Simulation summary

ωB97M-V//ωB97X-D3(BJ) gives the gas-phase dissociative electron attachment e⁻ + 4-CF3C6H4NH2 → C7H6F2N⁻ (SMILES Nc1ccc([C](F)F)cc1) + F (parent molecule: 4-(trifluoromethyl)aniline) (remark: not checked against measurements) a thermochemical threshold energy at 0 K of 4.32 eV.